First-principles data

When a neutral S-on-vanadium antisite in monoclinic vanadium tin sulfide VSnS4 (space group P2_1/c) (24-atom cell) is calculated with BLYP, the density of states within about 0.4 eV of the Fermi level is 0.404 states/eV per atom, the spin polarisation near the Fermi level is 18.38 %, the net spin moment of the cell is 1.484 μB and the largest spin moment on one atom is 1.127 μB.